Computed values

When the tantalum vanadium selenide TaVSe5 (No. 107) is calculated with PET-OMAD-S (machine-learned potential), the softest optical mode frequency at q = 0 (negative if unstable) is -25.68 cm-1.